First-principles data

V_O + 2 F near the a-HfO<sub>2</sub>/a-SiO<sub>2</sub> interface, 1.2 Å from interface 1 on the amorphous HfO<sub>2</sub> side
functional: hybrid DFT (HSE06)
remark: one site in one model; shallow levels aren't counted; includes a wider rearrangement of the stack
stable charge across the gap of amorphous HfO2: 0.00 e